{"formula": "ordered In0.875Al0.125Sb", "sg": "Amm2", "case": "neutral missing antimony atom (site 4 of 4), pure-element reservoirs, 32-atom supercell", "xc": "r2SCAN+rVV10", "energy of formation [eV]": 2.95}
{"formula": "pyrite-type plumbic oxide", "case": "(110) surface, d_slab = 3.8 Å", "xc": "DFT-PBEsol", "calculated VBM–CBM gap [eV]": 0.84, "lab value": "bulk PbO2 (β, P42/mnm): optical gap 1.7 eV"}
{"formula": "AuPS2", "sg": "Pm", "case": "2D slab, 1 monolayer", "xc": "HSE06+D3", "mean nearest-neighbour distance [angstrom]": 2.103, "out-of-plane distance between the outermost atoms [angstrom]": 2.930, "unit-cell edge length a [angstrom]": 3.218, "unit-cell parameter b [angstrom]": 5.532}
{"formula": "KAuBr3", "case": "(100) slab, film thickness ~11 Å, plane indexed on the ordered lattice, Cl replacing the outermost Br atoms", "xc": "MS0", "calculated VBM–CBM gap [eV]": 0.47}
{"formula": "iron(II) diphosphate (Fe2P2O7)", "sg": "C2/m", "case": "neutral missing oxygen atom (site 1 of 3), 33-atom supercell", "xc": "mBEEF", "cell spin magnetic moment [Bohr magnetons]": 24, "highest spin magnetic moment among all atomic sites [Bohr magnetons]": 3.736}
{"formula": "VRu4Si3", "sg": "P4/mmm", "case": "neutral missing silicon atom (site 1 of 3), 32-atom supercell", "xc": "DFT-r2SCAN", "average outward breathing displacement of the defect's nearest neighbours [angstrom]": 0.032, "displacement d_max of the most displaced host atom [angstrom]": 0.080}
{"formula": "MoPAs", "sg": "C2/m", "case": "tellurium atom occupying a phosphorus lattice site, on 1 of 12 sublattice sites", "xc": "DFT-r2SCAN", "density of states within about 0.4 eV of the Fermi energy [states/eV per atom]": 0.316}
{"formula": "CaPtAl4", "sg": "Cmcm", "case": "(110) surface, d_slab = 8.1 Å", "xc": "DFT-PBEsol", "density of states within about 0.2 eV of the Fermi energy [states/eV per atom]": 0.452}
{"formula": "V3Mo5N8", "sg": "P2/m", "xc": "MS-PBEl", "density of states within about 0.4 eV of the Fermi energy [states/eV per atom]": 0.361}
{"formula": "Hf3Pt2PdZnIn2", "sg": "Amm2", "xc": "vdW-DF-cx", "remark": "doubtful: it includes the strain energy of another functional's geometry", "enthalpy of formation [eV per atom]": -0.72}
{"formula": "Sc5Ga2Te", "sg": "Fmmm", "xc": "DFT-HSE06", "density of states within about 0.4 eV of the Fermi energy [states/eV per atom]": 0.838}
{"formula": "aluminium diboride (AlB2)", "sg": "P6/mmm", "xc": "vdW-DF-cx", "density of states within about 0.4 eV of the Fermi energy [states/eV per atom]": 0.125}
{"formula": "NaFeGe2O6", "sg": "C2/c", "case": "(001) surface, d_slab = 7.9 Å", "xc": "DFT-HSE06", "remark": "not the ground state", "EA [eV]": 5.86}
{"formula": "hcp Ag", "sg": "P63/mmc", "case": "Mo substituting for Ag, 1 in 36", "xc": "DFT (LDA)", "remark": "doubtful: it includes the strain energy of another functional's geometry", "substitution energy [eV]": 2.85}
{"formula": "MgHgSi2P4", "sg": "I-4", "case": "Ag substituting for Mg, 1 in 8", "xc": "r2SCAN+D3(BJ)", "calculated widest DOS gap near the Fermi level EF [eV]": 1.367, "calculated energy of the lowest unoccupied state relative to the highest occupied state [eV]": 0.086}
{"formula": "ordered Ga0.5Al0.5Sb", "sg": "I-42d", "case": "(110) surface, d_slab = 8.7 Å", "xc": "DFT-PBEsol", "surface formation energy [J/m^2]": 0.59}
{"formula": "IrAuSn4", "sg": "P4/mmm", "xc": "DFT-HSE06", "density of states within about 0.2 eV of the Fermi energy [states/eV per atom]": 0.300}
{"formula": "tetragonal strontium titanium trioxide", "case": "yttrium atom occupying a strontium lattice site, on 1 of 8 sublattice sites", "xc": "r2SCAN+rVV10", "remark": "doubtful", "cell spin magnetic moment [Bohr magnetons]": 0.394, "highest spin magnetic moment among all atomic sites [Bohr magnetons]": 0.041}
{"formula": "YPt2Si", "sg": "Pnma", "case": "(100) surface, 7.3 Å film", "xc": "DFT-HSE06", "electron work function [eV]": 4.84}
{"formula": "RbAlPH", "sg": "P63mc", "case": "silicon atom occupying a phosphorus lattice site, on 1 of 18 sublattice sites", "xc": "BEEF-vdW", "calculated energy of the lowest unoccupied state relative to the highest occupied state [eV]": 0.891}
{"formula": "Ta5Mo4", "sg": "I4/mmm", "xc": "PET-OMat-S (machine-learned potential)", "frequency of the lowest Γ-point optical mode (negative values denote imaginary frequencies) [cm⁻¹]": 99.51}
{"formula": "CrPO5", "sg": "Cc", "case": "molybdenum atom occupying a chromium lattice site, on 1 of 4 sublattice sites", "xc": "HSEsol", "calculated widest DOS gap near the Fermi level EF [eV]": 2.119, "calculated energy of the lowest unoccupied state relative to the highest occupied state [eV]": 2.119, "cell spin magnetic moment [Bohr magnetons]": 4, "highest spin magnetic moment among all atomic sites [Bohr magnetons]": 1.658}
{"formula": "ScNbN2", "sg": "P63/mmc", "case": "(11-20) surface, d_slab = 7.6 Å", "xc": "HISS", "remark": "doubtful: the k-points may have missed a band edge, or a crossing of bands", "calculated VBM–CBM gap [eV]": 0.25}
{"formula": "MgTaN2", "sg": "I41/amd", "xc": "HSEsol+SOC", "calculated VBM–CBM gap [eV]": 0.00}
{"formula": "BaSc4Al5", "sg": "P4/mmm", "case": "(110) surface, 9.8 Å film", "xc": "HSE03", "remark": "doubtful: it includes the strain energy of another functional's geometry", "surface formation energy [J/m^2]": 0.97}
{"formula": "AgCd2GaS4", "sg": "I-42m", "xc": "DFT-r2SCAN", "unit-cell edge length a [angstrom]": 5.829, "unit-cell parameter c [angstrom]": 11.03}
{"formula": "Na2AgCl3", "sg": "I4/mmm", "case": "(110) surface, d_slab = 11.1 Å", "xc": "DFT-HSE06", "calculated VBM–CBM gap [eV]": 3.89}
{"formula": "HfNbCN", "sg": "P3m1", "case": "neutral missing niobium atom (next to 3 C and 3 N), 32-atom supercell", "xc": "HSEsol", "density of states within about 0.4 eV of the Fermi energy [states/eV per atom]": 0.259}
{"formula": "europium(III) oxybromide (EuOBr)", "sg": "P4/nmm", "xc": "DFT-HSE06", "remark": "doubtful", "calculated VBM–CBM gap [eV]": 2.33}
{"formula": "ZrNiSi2", "sg": "Cmcm", "case": "(001) surface, d_slab = 3.8 Å", "xc": "BEEF-vdW", "density of states within about 0.2 eV of the Fermi energy [states/eV per atom]": 0.666}
{"formula": "YPd2Au8", "case": "(100) slab, roughly 7 angstroms thick, using the ordered phase's crystallographic axes", "xc": "DFT-PBEsol", "electron work function [eV]": 4.88}
{"formula": "Ca8PdAu5Zn2", "sg": "Fmm2", "xc": "r2SCAN+rVV10", "enthalpy of formation [eV per atom]": -0.66}